{"formula": "In-Ga-Zn oxide (amorphous, 1:4:1 metal atomic ratio)", "case": "O atom (neighbours Ga at 1.88 Å (which has 5 O), Zn at 1.95 Å (4 O), Zn at 2.00 Å (4 O), In at 2.42 Å (6 O)), no defects, quench #3", "xc": "HSE06 ΔSCF on r2SCAN geometries", "remark": "not checked against measurements; a learned potential made the glass", "O 1s chemical shift in binding energy, referenced to the average of all O sites in the defect-free film [eV]": -0.53}
{"formula": "HBr on AlN(0001) carrying F at a 3:4 ratio to the top Al atoms", "case": "coverage 1.00 per nm², reacted: split into Br (on Al) and H (on F), 1 Br-H bond opened", "xc": "HSE06-D3//r2SCAN+rVV10", "remark": "not checked against measurements; the slab has an unscreened polarization field; other products may be lower", "adsorption energy of the reacted state relative to the gas-phase molecule (negative if exothermic) [eV]": -1.46}
{"formula": "orthorhombic ordered Mg0.5Zn0.5O", "sg": "No. 26", "case": "Bi(Zn), ordered alloy", "xc": "DFT-HSE06", "dNN(Bi–O) at q = +3 [Å]": 2.01, "distance of the Bi atom from the lattice site, charge +3 [Å]": 0.26, "dNN(Bi–O) at q = +2 [Å]": 2.10, "distance of the Bi atom from the lattice site, charge +2 [Å]": 0.09, "dNN(Bi–O) at q = +1 [Å]": 2.19, "distance of the Bi atom from the lattice site, charge +1 [Å]": 0.05}
{"formula": "a free-standing (100) film of 6 cation layers cut from polar orthorhombic (Pca21) HfO2", "case": "polar axis c, with 1 H2O taken up on each face per 25 Å² cell", "xc": "HSE06 on r2SCAN+rVV10 geometries", "remark": "the same calculation in r2SCAN+rVV10 missed its lab check; the bare film is only metastable", "integral adsorption energy per H2O, starting from the uncovered film (negative for exothermic uptake) [eV]": -1.746}